DFT results

[r2SCAN with HSE06 band edges] trigonal SrBi2O6 (P-31m), H in an interstitial position (H_i), at the chemical potentials of the host's decomposition phases (remark: further charges may be stable): formation energy with the Fermi level at midgap = -0.57 eV